Calculated properties

## Tl2MgSnTe4 in I-42m
HSE06 results
formation energy: -0.50 eV/atom

## TaIr3 in Pm-3n
PBE results
formation energy: -0.08 eV/atom